Simulation summary

With DFT-r2SCAN, we obtain for Al2NP (space group No. 115) (-2.4% uniaxial strain along [100]) an energy relative to the unstrained structure of 4.882 meV atom⁻¹ and a uniaxial stress σ (positive in tension) of -4.442 GPa. Calculations on Ba2Lu2O5 (space group No. 123) (+3% biaxial strain in the (001) plane, other dimensions held) with DFT-PBEsol yield an energy relative to the unstrained structure of 26.06 meV atom⁻¹ and an average in-plane stress (tensile positive) of 7.727 GPa. Calculations on Y2Ge2O7 (space group No. 12) (-1% biaxial strain in the (001) plane) with DFT-r2SCAN yield an energy relative to the unstrained structure of 1.617 meV atom⁻¹ and an average in-plane stress (tensile positive) of -1.848 GPa. Calculations on Sn3TeSe8 (space group No. 166) (+1.5% shear strain between [11-20] and [0001]) with BEEF-vdW yield an energy relative to the unstrained structure of 0.050 meV atom⁻¹ and a τ_shear of 0.034 GPa. With PBEsol+D3(BJ)-ATM, we obtain for MgTe (space group No. 216) (+2% uniaxial strain along [001], other dimensions held) an energy relative to the unstrained structure of 1.918 meV atom⁻¹ and a uniaxial stress σ (positive in tension) of 0.946 GPa. With SOGGA11, we obtain for ordered Al0.5In0.5N (space group No. 115) (+1% uniaxial strain along [100]) an energy relative to the unstrained structure of 0.832 meV atom⁻¹ and a uniaxial stress σ (positive in tension) of 1.980 GPa. Calculations on wolframite-type InVO4 (+1.5% biaxial strain in the (100) plane, other dimensions held) with r2SCAN+SOC yield an energy relative to the unstrained structure of 5.897 meV atom⁻¹ and an average in-plane stress (tensile positive) of 5.554 GPa. With PET-OMat-S+D3(BJ) (machine-learned potential), we obtain for TiSnS4 (space group P3m1) (-3% biaxial strain in the (0001) plane, other dimensions held) an energy relative to the unstrained structure of 20.79 meV atom⁻¹ and an average in-plane stress (tensile positive) of -5.660 GPa. Calculations on HfPtSi (space group No. 216) (+1% uniaxial strain along [001]) with PET-MAD-S 1.6 (machine-learned potential) yield an energy relative to the unstrained structure of 0.816 meV atom⁻¹ and a uniaxial stress σ (positive in tension) of 1.414 GPa. Calculations on ordered Mg0.5Cd0.25Zn0.25Te (space group No. 8) (+1.5% uniaxial strain along [010]) with DFT-r2SCAN yield an energy relative to the unstrained structure of 0.966 meV atom⁻¹ and a uniaxial stress σ (positive in tension) of 0.622 GPa. Calculations on ordered Ga0.25Al0.75N (space group No. 8) (-0.5% biaxial strain in the (001) plane) with DFT-PBEsol yield an energy relative to the unstrained structure of 0.729 meV atom⁻¹ and an average in-plane stress (tensile positive) of -1.935 GPa. With DFT (LDA), we obtain for ZB GaAs (+0.75% shear strain between [110] and [001]) an energy relative to the unstrained structure of 0.228 meV atom⁻¹ and a τ_shear of 0.425 GPa. With DFT-PBEsol, we obtain for PbO2 (space group No. 87) (-1.5% uniaxial strain along [110]) an energy relative to the unstrained structure of 0.355 meV atom⁻¹ and a uniaxial stress σ (positive in tension) of -0.466 GPa. Calculations on ordered PbSe0.5Te0.5 (space group No. 166) (+3% biaxial strain in the (0001) plane) with GFN1-xTB (tight binding) yield an energy relative to the unstrained structure of 12.47 meV atom⁻¹ and an average in-plane stress (tensile positive) of 2.401 GPa. Calculations on ZnTe (space group No. 181) (-1.6% uniaxial strain along [1-100]) with PET-MAD-S 1.6 (machine-learned potential) yield an energy relative to the unstrained structure of 1.663 meV atom⁻¹ and a uniaxial stress σ (positive in tension) of -1.240 GPa. Calculations on ordered Mg0.25Cd0.75Se0.25Te0.75 (space group No. 156) (-1.5% uniaxial strain along [11-20]) with DFT-r2SCAN yield an energy relative to the unstrained structure of 0.925 meV atom⁻¹ and a uniaxial stress σ (positive in tension) of -0.599 GPa.